H-terminated Si(100)-(2×1) (one H per dimer atom), band of the Hf-N stretch of N bonded to two C and Hf (mixed with the rock of CH3 bonded to C; skeletal bend at N bonded to two C and Hf; 3 modes per cell) at the reacting site after the step Si-H* + Hf(NEtMe)4 → Si-Hf(NEtMe)3* + HNEtMe, 1.2 nm² surface cell by r2SCAN+rVV10 (remark: the product may have lower forms) → mean length of the stretching bonds 2.007 Å, Cartesian force constant between the bond's two atoms (along the bond) 20.0 eV/Å², share of the named motion in the band 30 %
β-Si3N4(0001) with 6.0 NH2/nm² and 6.0 NH/nm², band of the N-H stretch of weakly hydrogen-bonded NH bonded to two Si (mixed with the N-H stretch of hydrogen-bonded NH bonded to two Si; one mode per cell) at the reacting site after the step Mo(CO)6 → Mo(CO)5* + CO, 1.5 nm² surface cell by rev-vdW-DF2 (remark: the product may have lower forms) → mean length of the stretching bonds 1.026 Å
alpha-cristobalite SiO2 (101) surface carrying 4.9 × 10¹⁴ single silanols/cm², band of the Si-O stretch of OH bonded to Si (mixed with the motion of the slab's own bonds; bend of OH bonded to Si; the higher in wavenumber of 2 such; one mode per cell) at the reacting site before the step O-MoCl4* + H2O → O-MoCl3(OH)* + HCl (earlier: MoCl5 binds at O-H and loses Cl as HCl), 1.6 nm² surface cell by rev-vdW-DF2 → mean length of the stretching bonds 1.636 Å
OH-covered monoclinic HfO2(-111) (2.3 terminal OH nm⁻², 2.3 bridging OH nm⁻²), band of the antisymmetric C-O stretch of O bonded to C and Hf (one mode per cell) at the reacting site after the step OH* + CF3COOH → O2CCF3* + H2O, 1.3 nm² surface cell by PBEsol (remark: the product may have lower forms) → mean length of the stretching bonds 1.254 Å
hydroxylated α-Al2O3(0001) (15.3 bridging OH/nm²), band of the O-H stretch of OH bonded to two Al (the higher in wavenumber of 2 such; 3 modes per cell) at the reacting site before the step O-H* + SiMe3Cl → O-SiMe3* + HCl, 1.4 nm² surface cell by r2SCAN+rVV10 → mean length of the stretching bonds 0.957 Å, Cartesian force constant between the bond's two atoms (along the bond) 51.1 eV/Å²